Simulation summary

Formula  Symmetry  Case  Method  Result  experiment
TiNiPb  Cmcm  -  PBEsol  density 10.71 g/cm³; mean distance to the nearest neighbour 2.659 Å; lattice constant a 4.449 Å; lattice constant b 7.699 Å; lattice constant c 5.683 Å; mean distance from the Ni site to its 11 nearest neighbours 2.817 Å  -
Ni5CuSi4  P4/mmm  -  r2SCAN  density 7.149 g/cm³; mean distance to the nearest neighbour 2.371 Å; lattice constant a 2.799 Å; lattice constant c 13.92 Å; mean distance from the Si site to its first shell of neighbours 2.505 Å  -
U2AsN2  P-3m1  -  PBEsol  density 11.72 g/cm³; mean distance to the nearest neighbour 2.371 Å; lattice constant a 3.777 Å; lattice constant c 6.643 Å; mean distance from the As site to its 6 nearest neighbours 2.903 Å  a = 3.83, c = 6.739 Å (Ce2O2S type, neutron diffraction)
aluminum monosulfide (AlS)  P63/mmc  -  rev-vdW-DF2  density 2.248 g/cm³; mean distance to the nearest neighbour 2.321 Å; lattice constant a 3.569 Å; lattice constant c 15.81 Å; mean distance from the Al site to its 4 nearest neighbours 2.388 Å  -
AlCaSbS  R3m  -  r2SCAN  density 2.996 g/cm³; mean distance to the nearest neighbour 2.514 Å; lattice constant a 4.423 Å; lattice constant c 21.68 Å; mean distance from the Ca site to its 4 nearest neighbours 2.811 Å  -
Ca2Cu3As  R-3m  -  r2SCAN  density 5.370 g/cm³; mean distance to the nearest neighbour 2.765 Å; lattice constant a 5.164 Å; lattice constant c 13.89 Å; mean distance from the Cu site to its 6 nearest neighbours 2.639 Å  -
lithium silver lutetium sulfide (Li3AgLu4S8)  P-3m1  -  r2SCAN  density 5.646 g/cm³; mean distance to the nearest neighbour 2.691 Å; lattice constant a 7.582 Å; lattice constant c 6.410 Å; mean distance from the S site to its 6 nearest neighbours 2.713 Å  -
Ta2P  Pnma  -  PBEsol  density 14.02 g/cm³; mean distance to the nearest neighbour 2.512 Å; lattice constant a 6.667 Å; lattice constant b 3.384 Å; lattice constant c 8.247 Å; mean distance from the Ta site to its first shell of neighbours 2.900 Å  -
intermetallic Ni4AgAl3  P4/mmm  -  r2SCAN  density 7.179 g/cm³; mean distance to the nearest neighbour 2.484 Å; lattice constant a 3.956 Å; lattice constant c 6.261 Å; mean distance from the Ag site to its 12 nearest neighbours 2.670 Å  -
intermetallic Mn3CoNi4  I4/mmm  -  PBEsol  density 9.029 g/cm³; mean distance to the nearest neighbour 2.429 Å; lattice constant a 3.435 Å; lattice constant c 14.30 Å; mean distance from the Co site to its 12 nearest neighbours 2.478 Å  -
Nb4Ge4BiSb3  I4mm  -  r2SCAN  density 8.812 g/cm³; mean distance to the nearest neighbour 2.765 Å; lattice constant a 5.304 Å; lattice constant c 16.56 Å; mean distance from the Ge site to its 8 nearest neighbours 2.701 Å  -
Cu2STe  I-42d  -  r2SCAN  density 5.739 g/cm³; mean distance to the nearest neighbour 2.312 Å; lattice constant a 5.500 Å; lattice constant c 10.97 Å; mean distance from the Cu site to its 2 nearest neighbours 2.233 Å  -
zinc tin oxide (ZnSn3O4)  P4mm  -  r2SCAN+rVV10  density 5.937 g/cm³; mean distance to the nearest neighbour 2.132 Å; lattice constant a 3.822 Å; lattice constant c 18.59 Å; mean distance from the Zn site to its 4 nearest neighbours 1.988 Å  -
hafnium palladium silicide (HfPd9Si2)  P4/mmm  -  r2SCAN  density 11.20 g/cm³; mean distance to the nearest neighbour 2.719 Å; lattice constant a 3.903 Å; lattice constant c 11.60 Å; mean distance from the Si site to its 12 nearest neighbours 2.731 Å  -
rubidium strontium tin telluride (Rb2SrSn2Te4)  C2/m  -  HSE06  density 4.710 g/cm³; mean distance to the nearest neighbour 3.116 Å; lattice constant a 18.94 Å; lattice constant b 4.494 Å; lattice constant c 9.425 Å; β of the conventional cell 117.8 °  -
Tl2GeBr3Cl2I  Cm  -  PBEsol  density 5.764 g/cm³; mean distance to the nearest neighbour 2.638 Å; lattice constant a 9.783 Å; lattice constant b 10.68 Å; lattice constant c 7.009 Å; β of the conventional cell 133.7 °  -
IrPd8  I4/mmm  -  PBEsol  density 13.30 g/cm³; mean distance to the nearest neighbour 2.714 Å; lattice constant a 8.208 Å; lattice constant c 3.866 Å; mean distance from the Pd site to its 12 nearest neighbours 2.737 Å  -
calcium tin magnesium selenide (Ca2SnMg2Se5)  I4mm  -  r2SCAN  density 4.355 g/cm³; mean distance to the nearest neighbour 2.789 Å; lattice constant a 4.116 Å; lattice constant c 28.91 Å; mean distance from the Ca site to its 6 nearest neighbours 2.921 Å  -
vanadium tin niobium sulfide (VSnNbS6)  Cm  -  rev-vdW-DF2  density 4.116 g/cm³; mean distance to the nearest neighbour 2.426 Å; lattice constant a 17.79 Å; lattice constant b 3.379 Å; lattice constant c 6.541 Å; β of the conventional cell 111.0 °  -
Co4Sn  R-3m  -  PBEsol  density 9.131 g/cm³; mean distance to the nearest neighbour 2.460 Å; lattice constant a 2.760 Å; mean distance from the Co site to its first shell of neighbours 2.576 Å  -
intermetallic Nb2VPt  P42/mmc  AFM, alternating (100) planes  PBEsol  density 11.30 g/cm³; mean distance to the nearest neighbour 2.570 Å  -
strontium zirconium platinum antimonide (Sr2ZrPt3Sb4)  P-4m2  -  PBEsol  density 9.338 g/cm³; mean distance to the nearest neighbour 2.856 Å; lattice constant a 4.568 Å; lattice constant c 11.41 Å; mean distance from the Pt site to its first shell of neighbours 2.718 Å  -
NbSBr2  C2  -  HSE06+D3  density 4.386 g/cm³; mean distance to the nearest neighbour 2.381 Å; lattice constant a 13.07 Å; lattice constant b 4.915 Å; lattice constant c 6.994 Å; β of the conventional cell 106.3 °  -
intermetallic Sc4AuCu2Zn  R-3m  -  r2SCAN  density 6.568 g/cm³; mean distance to the nearest neighbour 2.804 Å; lattice constant a 4.663 Å; lattice constant c 22.93 Å; mean distance from the Au site to its 8 nearest neighbours 2.863 Å  -